Simulation summary

r²SCAN+rVV10 run on amorphous SiO2 with 4.1 OH/nm², reaction O-[C3H9Si]* + SiH(NMe2)3 → O-SiH(NMe2)2* + [C3H9Si]NMe2 (SiH(NMe2)3 = tris(dimethylamino)silane) at a full inhibitor layer of (dimethylamino)trimethylsilane (bound by SiMe3(NMe2) + H* → SiC3H9* + C2H7N; 2.8 per nm²), 1.45 nm² supercell (remark: one patch of a glass that a learned potential made; the slab has a lower form) finished: reacting Si-N distance at the transition state (shorter of two) = 1.91 Å, reacting Si-N distance at the transition state (longer of two) = 1.96 Å, reacting Si-O distance at the transition state (shorter of two) = 2.09 Å, reacting Si-O distance at the transition state (longer of two) = 2.17 Å